NaTlBi2 (I4/mmm)
functional: r²SCAN+rVV10
total magnetic moment per atom: 0.00 μ_B/atom

YbYInH2 (I4mm)
functional: r²SCAN
total magnetic moment per atom: 0.00 μ_B/atom

Br3CrIn (No. 15)
functional: r²SCAN+rVV10
total magnetic moment per atom: 0.00 μ_B/atom

TaNbN2Cl2 (P21/m)
functional: r²SCAN+rVV10
total magnetic moment per atom: 0.00 μ_B/atom

Ba2Cl2O2Pd (No. 139)
functional: r²SCAN
total magnetic moment per atom: 0.00 μ_B/atom

B5Nd2Os3 (No. 5)
functional: r²SCAN
remark: 4f moments left out
total magnetic moment per atom: 0.00 μ_B/atom

CoO4SmSr (No. 107)
functional: r²SCAN
remark: 4f moments left out
total magnetic moment per atom: 0.00 μ_B/atom

AlGeNaO4 (No. 82)
functional: r²SCAN
total magnetic moment per atom: 0.00 μ_B/atom

B2Pt4Sn (No. 140)
functional: r²SCAN
total magnetic moment per atom: 0.00 μ_B/atom

BaZnF4 (barium zinc fluoride) (No. 88)
functional: r²SCAN
total magnetic moment per atom: 0.00 μ_B/atom

HgV2O6 (mercury(II) metavanadate) (No. 2)
functional: r²SCAN+rVV10
total magnetic moment per atom: 0.00 μ_B/atom

Rb2MgTiO4 (Cc)
functional: r²SCAN
total magnetic moment per atom: 0.00 μ_B/atom

GeIn2O6Si (No. 163)
functional: HSE06
total magnetic moment per atom: 0.00 μ_B/atom

BNaO7P2 (No. 64)
functional: r²SCAN+rVV10
total magnetic moment per atom: 0.00 μ_B/atom

Fe7GaN8 (No. 216)
functional: r²SCAN
total magnetic moment per atom: 0.00 μ_B/atom

TaBi2 (C2/m)
functional: r²SCAN
total magnetic moment per atom: 0.00 μ_B/atom

Ag2CdGeS4 (Pmn21)
functional: r²SCAN+rVV10
total magnetic moment per atom: 0.00 μ_B/atom

C2ClLa2 (No. 152)
functional: r²SCAN
total magnetic moment per atom: 0.00 μ_B/atom

BaBi2Pt2 (No. 11)
functional: r²SCAN+rVV10
total magnetic moment per atom: 0.00 μ_B/atom

CaPt2Al2 (I4/mmm)
functional: PBEsol
total magnetic moment per atom: 0.00 μ_B/atom

Li3(N3)Br2 (C2/m)
functional: r²SCAN
total magnetic moment per atom: 0.00 μ_B/atom

Au3Cl6Sc (No. 148)
functional: r²SCAN+rVV10
total magnetic moment per atom: 0.00 μ_B/atom

BKN2Na2 (No. 139)
functional: r²SCAN+rVV10
total magnetic moment per atom: 0.00 μ_B/atom

CuLuS2 (No. 62)
functional: HSE06
total magnetic moment per atom: 0.00 μ_B/atom